Simulation summary

PtTa2 (Fmmm, #69) was studied in r2SCAN, where its field gradient's asymmetry (Ta) equals 0.79, its field gradient Vzz (Pt) equals -13.1 ×10²¹ V/m² and its field gradient's asymmetry (Pt) equals 0.14. PtRhNi2W (P21/m, #11) was studied in r2SCAN, where its field gradient's asymmetry (W) equals 0.43, its field gradient's asymmetry (Rh) equals 0.21, its field gradient Vzz (Pt) equals -5.62 ×10²¹ V/m² and its field gradient's asymmetry (Pt) equals 0.60. The 193Ir nuclear gamma resonance (NGR) spectrum of IrRuMnGe (F-43m, #216) was studied in r2SCAN, where its field gradient's asymmetry (Ir) equals 0.00. Within r2SCAN, TiFe2Ir (P4/mmm) is found to have a field gradient's asymmetry (Fe) of 0.14. ZnPt2Rh (Cmmm, #65) was studied in r2SCAN, where its field gradient's asymmetry (Rh) equals 0.06, its field gradient Vzz (Pt) equals 7.15 ×10²¹ V/m² and its field gradient's asymmetry (Pt) equals 0.26. Ca8AgZn2 (C2/m) was studied in r2SCAN, where its field gradient's asymmetry (Ag) equals 0.59. Ir2Co8Fe (C2/m, #12) was studied in r2SCAN, where its field gradient's asymmetry (Fe) equals 0.09, its field gradient Vzz (Ir) equals -2.66 ×10²¹ V/m², its field gradient's asymmetry (Ir) equals 0.35, its quadrupole coupling size (Ir) equals 52.5 MHz and its highest NQR line (Ir) equals 26.8 MHz. In2Au2CuMgY3 (Amm2, #38) was studied in r2SCAN, where its field gradient's asymmetry (Mg) equals 0.30.